r²SCAN gives an O atom (bonded to 1 In, 1 Ga and 2 Zn; 3.97 Å from the defect) at an O vacancy holding two H (charge 0; as two H on metals; the missing O was bonded to 2 In and 1 Zn; nearest metals In at 2.0 Å, In at 2.4 Å, Zn at 3.2 Å, Ga at 3.3 Å and Ga at 3.6 Å) in amorphous form of InGaZnO4 (remark: not checked against measurements; a learned potential made the glass; with the core hole its sign may differ) an initial-state O 1s core-level shift (CLS) from the mean O binding energy in the defect-free film of -0.03 eV and a defect-induced initial-state shift in the O 1s binding energy of the same atom of -0.04 eV.